DFT results

When the CTB on (111) in cubic AlAs (aluminum arsenide) (space group #216) (rotation twin, 3% compression along the plane normal, enthalpy at that constant normal stress) is calculated with PBEsol on r2SCAN geometries (remark: not checked against measurements), the planar fault energy is 11.9 mJ/m².

When interstitial O in TiN (space group Fm-3m) (most stable site, O next to 4 Ti and 4 N, O taken from H2O with release of H2) is calculated with PBEsol on rescaled r2SCAN geometries (remark: not checked against measurements), the energy of solution ΔE_sol (ZPE not included) is 4.86 eV and the solution energy E_sol with r²SCAN ZPE is 4.69 eV.

We ran rev-vdW-DF2//r2SCAN+rVV10 on (cyclopentadienyl)tris(dimethylamido)hafnium adsorbed on a full inhibitor layer of CF3COOH (bound by CF3COOH → C2O2F3* + ½ H2; 6.1 per nm²), less one molecule per cell, on Cu(111) (clean surface) (lateral cell area: 1.48 nm²) (remark: not checked against measurements; the adsorbed precursor is ionized, so this holds only at about one per cell) and found that its adsorption energy of the intact molecule, negative when bound is -0.95 eV.

When a full inhibitor layer of (dimethylamino)trimethylsilane (bound by SiMe3(NMe2) + H* → SiC3H9* + C2H7N) on hydroxylated rutile SnO2(110), with 4.7 terminal OH and 4.7 bridging OH per nm² (1.29 nm² cell, 2.3 molecules per nm²) is calculated with r2SCAN+rVV10 (remark: this method missed its lab check on layers' densities and losses; this layer may not form), the reaction energy per molecule, averaged over the layer is -0.86 eV and the reaction energy of putting back the most weakly held molecule is -0.92 eV.

We ran rev-vdW-DF2 on N2 adsorbed on Rh(111) precovered with 7.9 NH per nm² (1.01 nm² cell) (remark: this method missed its lab check on clean surfaces) and found that its adsorption energy E_ads (negative = bound) is -0.27 eV and its change in E_ads with respect to the pristine surface (positive = less strongly bound) is 0.37 eV.

We ran r2SCAN ΔSCF on r2SCAN+rVV10 geometries on an F atom (bonded to Si of the surface) of reacted MoF6 (split into F4Mo (on Ni and Si) and 2 × F (on Si)) on bare NiSi(010), in the setting Pnma, whose b is the shortest axis (coverage 0.89 per nm²) (remark: not checked against measurements; the thin slab distorts; the surface is metastable, as it has a lower form; other products may be lower) and found that its F 1s binding energy plus the adsorbate-free surface's work function minus the 1s binding energy of F bonded to Mo in gaseous MoF₆ is -3.41 eV, its F 1s binding-energy shift excluding final-state relaxation, relative to F bound to Mo in gaseous MoF₆ and aligned to the vacuum level by adding the adsorbate-free work function is -1.70 eV and its electronic relaxation part of the work-function-corrected fluorine 1s XPS shift vs. F attached to Mo in MoF₆ vapour (Φ of the adsorbate-free surface added) is -1.71 eV.

When an extra ruthenium atom in a borosilicate glass with four B to 15 Si atoms (charge q = +1, EF − E_VBM = Eg/2, mean of the per-cell minimum-energy sites) is calculated with HSE06 on r2SCAN geometries (remark: not checked against measurements; the glass is a bond-switching model), the solution energy referenced to the isolated Ru atom is -1.34 eV.

We ran transition-state theory on RPBE//r2SCAN+rVV10 on the reaction PH3(g) → PH2* + H* (dissociative adsorption) at the two atoms of one dimer (bare Si and bare Si) on clean Si(001)-2×1, with one As atom just under the site (2.36 nm² cell) (remark: r2SCAN+rVV10 missed its lab check on barriers) and found that its log10[k(800 °C)/s⁻¹], starting from the adsorbed state is 9.5 and its log10[k(1000 °C)/s⁻¹], starting from the adsorbed state is 10.0.